Calculated properties

DFT-PBE predicts that a free-standing 2D crystal of ScVTe10 (in-plane εxx = εyy = +1.6%) has a computed band gap of 0.0 eV. GW (G₀W₀@PBE) gives wurtzite AlN in P63mc (+2.4% uniaxial strain along [0001], other dimensions held) a computed band gap of 5.5 eV. Experiment gives unstrained AlN (hexagonal, P63mc) a band gap of 6.28 eV (0 K). optB88-vdW gives TiRh in P4/nmm a computed band gap of 0.0 eV. Experimentally, TiRh (phase not stated) has a band gap of 0 eV (a metal, no gap). GLLB-SC gives NaAuF4 in I4/mcm a computed band gap of 3.6 eV.